Calculated properties

Crystal; Case; Theory; Remark; Log10 of the rate constant of the reaction from the adsorbed state in s⁻¹ (250 °C)
a-SiO2 (4.1 OH/nm²); "reaction Ru(PhEt)(Et-chd) → Ru(PhEt)* + Et-chd (Ru(PhEt)(Et-chd) = (1-ethyl-1,4-cyclohexadiene)(ethylbenzene)ruthenium) at a full inhibitor layer of butylphosphonic acid (bound by BuPO3H2 + OH* → PC4H10O3* + H2O; 3.4 per nm²), 1.45 nm² slab cell, gas phase at 10 Pa"; transition-state theory on optB88-vdW//r2SCAN+rVV10; "not checked against measurements; from a constrained structure, not a true saddle; one patch of a glass that a learned potential made; the constraint may raise the top; the slab has a lower form; the true top may be higher; with estimated vibrations"; -26.3
amorphous Si3N4 surface with 4.3 NH2 nm⁻² and 4.3 NH nm⁻²; "reaction N-H* + Ru(EtCp)(dmpd) → N-Ru(dmpd)* + EtCpH (Ru(EtCp)(dmpd) = (2,4-dimethylpentadienyl)(ethylcyclopentadienyl)ruthenium) at a full inhibitor layer of acetylacetone (enol) (bound by Hacac + NH2* → C5H7O2* + NH3; 3.4 per nm²), less one molecule per cell,, 1.16 nm² slab cell, gas phase at 10 Pa"; transition-state theory on rev-vdW-DF2//r2SCAN+rVV10; "not checked against measurements; a spectator ligand has slipped on or left its metal; crowded by its periodic images; its edge-sharing tetrahedra may be unusually reactive; one patch of a glass that a learned potential made; the slab has a lower form; with estimated vibrations"; -20.0